First-principles data

Sr2LiO2I (R-3m); GW (G₀W₀@r2SCAN); calculated band gap E_g 4.31 eV